Calculated properties

Calculations on Hf2La2O5Se2 [I4/mmm, no. 139] (P = 4 GPa) with DFT-PBEsol yield a mean electron effective mass of 0.54 electron masses.